Formula; System; Functional; Remark; Result
interstitial N at the coincidence interface of tetragonal MoSi2(110) with N-terminated WC-type TaN(0001); one solute atom per 0.71 nm², matched at 4:9 surface cells, rotated by 0.1°, TaN strained by 2.8% and 2.5%; PBEsol; "the same calculation in r2SCAN missed its lab check; an idealized interface, with no sites tried inside the TaN; the fracture surfaces are metastable"; solute-induced change in the work of separation per solute atom in the Rice-Wang model, solute on the MoSi2 side after fracture (negative = embrittling) -0.49 eV
chlorine impurity at the CSL Σ9 (221)[1-10] symmetric tilt boundary in fcc copper; one solute atom per 0.77 nm²; r²SCAN; only its sign was checked against measurements; "Rice-Wang strengthening energy per solute atom (positive = strengthening, negative = embrittling), solute in its most stable site on either fracture surface -3.31 eV; change in ideal work of separation per area, solute in its most stable free-surface site on either side -0.69 J/m^2"